Computed values

## Fr₂VOF₅(100) surface (#107), 6.3 Å film
HSE results
ionization potential (IP): 8.67 eV

## KGeTe₃(001) surface (#2), 6.5 Å film
GGA-PBEsol results
ionization potential (IP): 3.90 eV